hydroxylated m-ZrO2(-111) (4.5 bridging OH/nm²) after adsorption of 4.5 HCl/nm², removal of one surface atom as H2O(g), 1.33 nm² surface cell by RPBE//r2SCAN+rVV10 (remark: not checked against measurements; a rebuilt layer, which a real surface needn't reach; an upper bound) -> removal energy at the easiest site found, with any ligands taken from the surface 0.50 eV